Simulation summary

formula, space group, system, theory, remark, "log₁₀ ceq (dissolved O atoms per host atom, T = 100 °C)", "log₁₀ ceq (dissolved O atoms per host atom, T = 400 °C)", "log₁₀ ceq (dissolved O atoms per host atom, T = 800 °C)"
Ru, P63/mmc, "O trapped at a vacancy, vacancies in equilibrium, under 1 bar each of H2O and H2, if no compound forms", PBEsol on rescaled r²SCAN geometries, not checked against measurements, -55.8, -31.8, -20.5